First-principles data

compound & space group & system & method & remark & result \\
\hline
CoTa$_2$Si$_2$ & C2/m, monoclinic & - & DFT (r2SCAN) & - & magnetic moment per atom 0.00 μB/atom \\
PdMnO$_4$ & P2$_1$/c, monoclinic & (11-1) surface & DFT (r2SCAN) & on (11−1), O next to Pd, H to O & dissociative chemisorption energy of H$_2$O with neighbouring fragments, using the run's exchange-correlation functional -1.63 eV \\